First-principles data

vanadium platinum selenide (VPt2Se6) (space group C2/m) was studied in PBE+D3(BJ), where its formation energy per atom equals -0.4 eV atom⁻¹. cubic antiperovskite trisodium oxybromide was studied in PBE0, where its calculated max. energy gap near E_F equals 3.935 eV and its calculated HOMO-LUMO energy gap ΔE_HL equals 3.935 eV. A neutral chlorine vacancy in cesium chloride (space group Cmmm) (under -3% of biaxial strain in the (110) plane, 32-atom cell, Cl-rich) was studied in SevenNet-l3i5 (machine-learned potential) (remark: doubtful: it relaxed to a cell whose proportions differ from the given one's by over 8%), where its formation enthalpy equals 2.0 eV. Within SevenNet-l3i5 (machine-learned potential), substitutional indium on the mercury site (next to 4 Te) in Cd2Hg2SeTe3 (space group R3m) (1 in 8) is found to have a substitution energy E_sub of -0.4 eV. Pb2TeSe (space group Pmc2_1) was studied in PBEsol, where its cell volume per atom equals 31 Å³ per atom. Within PBE, substitutional germanium on the nitrogen site (next to 2 In and 4 Sc) in scandium indium nitride (ScInN2) (space group P4/mmm) (1 in 16) (remark: doubtful: it includes the strain energy of another functional's geometry) is found to have a substitution energy E_sub of 5.2 eV. Within RPBE, Rb2CaCdCl6 (space group P4/mmm) (remark: doubtful: it includes the strain energy of another functional's geometry) is found to have a ΔH_mix relative to RbCaCl3 (Pm-3m) and RbCdCl3 (Pm-3m) of 1.360 meV per atom. BaSrHfTiO6 (space group Pmm2) was studied in PBEsol0, where its calculated bandgap equals 4.8 eV. Substitutional boron on the carbon site in MAX-phase Mo2GaC (under -0.75% of biaxial strain in the (0001) plane (on the ordered crystal's own axes), 25% B) was studied in r2SCAN, where its average DOS within approximately ±0.4 eV of the Fermi level equals 0.533 states/eV per atom. Substitutional arsenic on the selenium site in sodium indium selenide (NaInSe2) (space group R-3m) (1 in 14) was studied in RPBE, where its net spin magnetic moment per cell equals 1 μ_B and its largest single-site spin moment (m_max) equals 0.296 μ_B. Within PBE+D3, the Mg2SnSiN4 (1 0 0) surface (space group I-4) (7.1 Å film) (remark: doubtful: it includes the strain energy of another functional's geometry) is found to have an E_surf of 3.1 J/m2. cobalt zinc oxide (Co3Zn2O8) (space group P6_3mc) was studied in PBEsol, where its formation energy per atom equals -1.1 eV atom⁻¹.